First-principles data

The (112̄0) surface of rhombohedral AlBN₂ (space group R3m) (4.3 Å film) was studied in DFT-PBEsol, where its ionization potential (IP) equals 4.82 eV.
The (100) surface of orthorhombic SnGeSi (space group Imm2) (4.1 Å film, hydrogen-capped) was studied in DFT-PBEsol, where its ionization potential (IP) equals 4.89 eV.
The (110) surface of chalcopyrite magnesium silicon nitride (8.1 Å film) was studied in DFT-PBE, where its ionization potential (IP) equals 5.28 eV.
A 2D sheet of orthorhombic lead(II) oxide (PbO) (space group Pmn2₁) (3 layers) was studied in rev-vdW-DF2, where its ionization potential (IP) equals 4.78 eV.